Calculated properties

crystal	space group	system	method	remark	result
NiSi	Pnma	O migration by the interstitial mechanism	r2SCAN+rVV10 on rescaled r2SCAN geometries	not checked against measurements	classical energy barrier to three-dimensional migration (no ZPE) 0.94 eV; energy barrier to diffusion in 3D with zero-point vibrational energy from r2SCAN 0.90 eV
F at the coincidence interface of Cu(111) with Si-terminated 3C-SiC(111)	-	most stable site, one solute atom per 0.72 nm², matched at 13:9 surface cells, rotated by 13.9°, SiC strained by -1.4% and -1.4%	DFT-r2SCAN	an idealized interface, with no sites tried inside the SiC	smallest F-Si spacing around the F solute 1.64 angstrom; net atomic charge of the F solute (Bader) -0.92 e; V_Voronoi of the F solute 13.6 Å3
low-density amorphous InGaZnO4 (mass density 4.75 g/cm³) containing an F_i defect	-	-	HSE06 (relaxed in HSE06)	a learned potential made the glass; not checked against measurements; a lower hop is often missed; one hop doesn't show how mobile it is	σ(Em,min) over sites, F single hop, q = -1 0.44 eV
4H-carborundum	-	complex of B incorporated on the Si sublattice and Cl incorporated on the C sublattice, 4H polytype, charge +2, on the Si site with 4 C at 1.88 to 1.89 Å and the C site with 4 Si at 1.88 to 1.90 Å, atom: C with 1 B at 1.64 Å and 3 Si at 1.90 to 1.93 Å, 1.6 Å from the defect	DFT-r2SCAN	-	QTAIM atomic charge of C in the ground state -2.60 e; change in C Bader charge relative to the perfect crystal 0.13 e
α-cristobalite SiO2(101) with 4.9 single silanols per nm²	-	band of the antisymmetric C-H stretch of CH3 bonded to Si (6 modes per cell) at the reacting site before the step O-SiMe3* + BCl3 → O-BCl2* + SiMe3Cl (earlier: SiMe3(NMe2) binds at O-H and loses NMe2 as HNMe2), 1.6 nm² cell	DFT-PBEsol	-	⟨d⟩ of the stretching bonds 1.104 angstrom
amorphous In-Ga-Zn oxide (In:Ga:Zn = 1:1:4)	-	Zn atom (bonded to 4 O; 2.94 Å from the defect) at an O vacancy with one H 4.2 Å away (charge -1; as H on metal; the missing O was bonded to 4 Zn; the metals nearest to the vacant site are Zn at 1.5 Å, Zn at 1.7 Å, In at 2.1 Å, Zn at 2.7 Å and Zn at 3.3 Å)	DFT-r2SCAN	such values missed their lab check; a learned potential made the glass; it may ionize in a larger cell; metals trap two of the electrons, and in HSE06 such forms are almost never as stable as charge +1	⁶⁷Zn quadrupolar coupling constant C_Q -14.5 MHz; electric-field-gradient (EFG) asymmetry η 0.68
α-aluminium oxide	-	complex of La incorporated on the Al sublattice and Mg incorporated on the Al sublattice, in its lowest form at each charge	DFT-HSE06	the supercell may bias an open shell's anisotropy; not checked against measurements	minimum principal component of the elastic dipole tensor for q = 0 (positive = expansive) 25.4 eV; middle principal value of the elastic dipole tensor Pij at q = 0 (positive = expands the crystal) 35.9 eV; maximum eigenvalue of the elastic dipole tensor Pij for q = 0 (positive = expansive) 42.8 eV
amorphous Ga2O3	-	Ga atom (bonded to 5 O; to 6 O without the defect; 2.92 Å from the defect) at interstitial H (charge -1; as a hydroxyl; nearest metals Ga at 2.3 Å, Ga at 2.3 Å, Ga at 2.4 Å, Ga at 2.5 Å and Ga at 2.9 Å)	DFT-r2SCAN	such values missed their lab check; a learned potential made the glass; metals trap two of the electrons; includes a lasting rearrangement of the glass	⁷¹Ga quadrupole coupling constant (C_Q) -6.7 MHz; electric-field-gradient (EFG) asymmetry η 0.84
cubic indium monophosphide	F-43m, No. 216	complex of Se incorporated on the P sublattice and a missing In atom, charge -1, spin 1/2, about Cs symmetry, nucleus: P with 4 In at 2.56 to 2.58 Å, 4.06 Å from the atom with the most spin, mean of 2 alike	DFT-HSE06	the isotropic part lacks core polarization	smallest-magnitude principal value of the ³¹P hyperfine tensor 17.0 MHz; ³¹P hyperfine parameter Ayy (principal value of intermediate magnitude) 17.7 MHz; ³¹P principal hyperfine coupling constant (largest in magnitude) 64.4 MHz
cleavage of the In–P bond by HBr in water for the In(OH)2(H2O)-PH2 cluster model of InP	-	3 further explicit waters, etchant at 1 mol/L, its parts already together, a path on which the metal first binds the new group	ωB97M-V/SMD//B3LYP-D4	this method missed its lab check; the metal has fewer neighbors than in many solids, so may react far more easily than its film; the metal may hold too few waters; ωB97M-V's barriers on metals are below measured ones	gas-phase electronic energy component of the Gibbs free energy of activation at 25 °C 112.6 kJ/mol; continuum solvation term of the activation Gibbs energy ΔG‡ at 25 °C -12.6 kJ/mol; thermal enthalpy contribution to ΔG‡ at 25 °C -5.0 kJ/mol; entropic barrier −TΔS‡ at 25 °C 10.8 kJ/mol
AlCTa2	P63/mmc, No. 194	F at an interstitial site, most stable site, F next to 3 Al and 2 Ta, F taken from HF with release of H2	PBEsol on rescaled r2SCAN geometries	not checked against measurements	solution energy without ZPE correction 0.63 eV; heat of solution with the ZPE correction calculated in r2SCAN 0.56 eV
cubic yttrium(III) oxide	-	complex of Ge incorporated on the Y sublattice and H at an interstitial site, charge 0, C1 symmetry, local vibrational mode: the 2nd highest of 3, a bend or wag of H across its bond to O	PBEsol at r2SCAN's lattice	-	harmonic wavenumber ν̃ 846 1/cm
reaction Ru(Me-amd)2(CO)2* → Ru(Me-amd)2(CO)* + CO* on Al-terminated RuAl(100) precovered with 1.9 Me-amd per nm²	-	1.61 nm² cell, Me-amd: N,N'-dimethylacetamidinate	harmonic transition-state theory on rev-vdW-DF2	this method missed its lab check on clean surfaces' barriers; any barrier to entering the layer is left out; DFT didn't follow the whole path; may be too fast, as any rise to the separated fragments isn't counted	log10(sr) at 300 °C, with sr the reactive sticking coefficient without blocking by the layer -0.1
clean (100) surface of silicon with buckled dimers in a p(2×2) arrangement	-	one impact of a neutral 50 eV Xe atom, incident along the normal, on a line that passes 1.79 Å from Si at the top and 0.84 Å from Si 1.4 Å below the top, slab at 0 K	PBEsol on r2SCAN geometries	not checked against measurements; a longer run might end differently; not converged with the k-mesh; one trajectory, not a mean	energy of the relaxed slab containing the Xe, plus the ejecta at rest, minus that of the untouched slab and the free projectile 7.75 eV
zinc-blende cadmium(II) telluride	-	complex of F incorporated on the Te sublattice and a missing Cd atom, in its lowest form at each charge	DFT-HSE06	not checked against measurements	(+1/-1) CTL above the VBM 0.35 eV; d(ET − EV)/dp, +1/-1 level -80 meV/GPa; rate of change with pressure of EC − ET for the (+1/-1) level 166 meV/GPa
interstitial H near the Si2N2O/Si(001) interface	-	1.0 Å into the Si from interface 1, bonded to 1 Si at charge +1, bonded to 1 Si at charge -1, Fermi level at the VBM of Si, against H2 molecules	HISS	one site in one model; not checked against measurements	ΔEf, charge state 0 1.21 eV
one Mg adatom on O/Mo(110) (θ_O = 0.5 ML, 2×1 order, O in threefold hollows)	-	including any reaction with the surface	DFT-PBEsol	the same calculation in r2SCAN+rVV10 missed its lab check; it reacts with the surface, and a lower structure may well be missing	adatom binding energy Eb, free-atom reference (positive = bound) 1.96 eV
ordered Mg0.75Cd0.25Te	P-43m, No. 215	Ca incorporated on the Cd sublattice, an ordered alloy, with the pure elements as reservoirs	rev-vdW-DF2 with HSE06 band edges	not checked against measurements	formation energy with the Fermi level at midgap -1.76 eV; stable charge state q at midgap EF 0.00 e
gaseous InCp3⁺	-	doublet, cation of: tris(cyclopentadienyl)indium	ωB97X-D3(BJ)	-	minimum center–ligand bond length r(In–C) 2.146 angstrom; longest In–C distance from the central atom to a ligand 3.709 angstrom; smallest Cp-In-Cp angle 104 degrees; largest Cp-In-Cp angle 144 degrees
Zr substituting for Si near the interface of orthorhombic-phase Hf0.5Zr0.5O2(100) on amorphous SiO2	-	1.1 Å into the amorphous SiO2 from interface 1, at a site bonded to 4 O	HISS	one site in one model; a metastable level in HSE06; involves a charge at which the stack's own anions bond to each other; the same calculation in HSE06 missed its lab check	trap level Et(+2/+1) referenced to EV of orthorhombic Hf0.5Zr0.5O2 2.41 eV
solid Cu3(C9H24N3Si2)2(hmds) (C9H24N3Si2 has SMILES CN(C)C(=N[Si](C)(C)C)[N-][Si](C)(C)C)	-	molecular crystal, space group C2/c, 2 formula units per primitive cell	r2SCAN-D4//rev-vdW-DF2	the same calculation in rev-vdW-DF2 missed its lab check on differences between like compounds; melting and decomposition are ignored; this method overstates metal-organics' vapor pressures, on average over tenfold	log₁₀(P_sat/Pa) at 25 °C -7.5; log₁₀(P_sat/Pa) at 200 °C 2.3; log₁₀(P_sat/Pa) at 250 °C 3.9; log₁₀(P_sat/Pa) at 300 °C 5.2; sublimation temperature at 1 Torr vapor pressure 467 K
the product complex of the gas-phase ligand exchange MoO(CH3)3Cl + Al(CH3)3 → MoO(CH3)4 + Al(CH3)2Cl	-	singlet	ωB97X-V	-	Al–Cl distance (bond formed in the reaction) 2.27 angstrom; Mayer bond index of the Al-Cl bond that the reaction creates 0.63
gas-phase dissociative ionization e⁻ + AlMe2(OtBu) → AlMe(OtBu) + CH3⁺ + 2 e⁻	-	-	CCSD(T)//ωB97X-D3(BJ)	not checked against measurements	reaction threshold energy from thermochemistry at 0 K 13.34 eV
amorphous In-Ga oxide (In:Ga = 3:1)	-	O atom (bonded to 4 In; 2.91 Å from the defect) at an O vacancy holding one H (charge +1; as H on metal; the missing O was bonded to 3 In and 1 Ga; nearest metals In at 2.0 Å, In at 2.4 Å, Ga at 2.5 Å, In at 2.6 Å and In at 2.8 Å)	LAK on r2SCAN geometries	such values missed their lab check; a learned potential made the glass; includes a lasting rearrangement of the glass	¹⁷O NMR quadrupolar coupling parameter C_Q 2.69 MHz
bare (001) surface of monoclinic HfO2	-	O atom (in C3H7O; bonded to C, and to Hf of the surface; accepting an H bond from O) of reacted iPrOH (split into C3H7O (on Hf) and H (on O)), coverage 0.95 per nm²	r2SCAN+rVV10	the surface is metastable, as it has a lower form; other products may be lower	internuclear distance of the oxygen-carbon bond 1.44 angstrom; O–Hf bond length to the surface 1.96 angstrom; H-bond distance as acceptor, measured to the H on the donor O 1.88 angstrom; z coordinate relative to the highest non-hydrogen atom of the slab without adsorbate 0.7 angstrom
the gas-phase dissociative electron attachment e⁻ + NbCl5(NHMe2) → NbCl5⁻ + HNMe2	-	-	PBE0-D3(BJ)//ωB97X-D3(BJ)	not checked against measurements	reaction threshold energy from thermochemistry at 0 K -1.99 eV
clean Ru(0001)	-	ordered monolayer of the thiol C6HF5S (R-SH → RS* + ½ H2, R = pentafluorophenyl), 2.65 molecules per nm², 1 per cell	rev-vdW-DF2	this kind of calculation missed its lab check; a ring has leant over, and binds through its carbons	monolayer thickness (top atom of the uncoated surface to top atom of the molecules, excluding H) 4.9 angstrom
substitutional chlorine impurity (Cl_O) in amorphous In-Ga-Zn-O of composition In:Ga:Zn = 1:1:2	-	mean over sites	HSE06 (relaxed in HSE06)	a learned potential made the glass; not checked against measurements; the sites that gave a value needn't be typical	Fermi level, counted upwards from the conduction band minimum, at which the ion takes two electrons and parts into a neutral O vacancy and a distant ion (charge +1) 0.31 eV
In-Ga-Zn oxide (amorphous, 1:4:1 metal atomic ratio)	-	O atom (neighbours Ga at 1.91 Å (which has 5 O), Zn at 2.12 Å (4 O), In at 2.12 Å (5 O), In at 2.37 Å (6 O); 2.41 Å from the defect) at an O vacancy (charge +2; the missing O was bonded to 2 Ga and 1 Zn; nearest metals Ga at 1.9 Å, Zn at 2.1 Å, Ga at 2.6 Å, Ga at 3.4 Å and Ga at 3.4 Å)	HSE06 on r2SCAN geometries	such values missed their lab check; a learned potential made the glass; includes a lasting rearrangement of the glass	¹⁷O NMR quadrupolar coupling parameter C_Q 2.75 MHz; electric-field-gradient (EFG) asymmetry η 0.44
YAG (Y3Al5O12)	Ia-3d	interstitial Ar	DFT-HSE06	the carriers may be the host's own; a lower state may be missing; the guest may have taken a host atom's site; the host's gap may be too narrow; this method missed its lab check	(+2/0) CTL above the VBM 2.69 eV; (+2/0) CTL below the CBM 3.59 eV
C	Fd-3m	Be on C's site next to Mg on C's site, charge -1, spin 1/2, about Cs symmetry, nucleus: Be with 6 C at 1.62 to 1.92 Å and 1 Mg at 1.91 Å, part of the defect, 3.43 Å from the atom with the most spin	r2SCAN on HSE06 geometries	-	A_iso(⁹Be) 0.66 MHz; dipolar hyperfine coupling constant T of ⁹Be (A∥ = a_iso + 2T) -0.15 MHz; ⁹Be quadrupole coupling constant 2.11 MHz; Voronoi spin population of the atom 0.002 electrons
wurtzite ZnO with 8.33% Mn on the cation sublattice	-	stress-free, one quasi-random Zn44Mn4O48 cell	HSE06 on r2SCAN+rVV10 geometries	this method missed its lab check; a structure has almost no gap, so the k-mesh may be too coarse	calculated VBM–CBM gap (counting any defect levels) 1.63 eV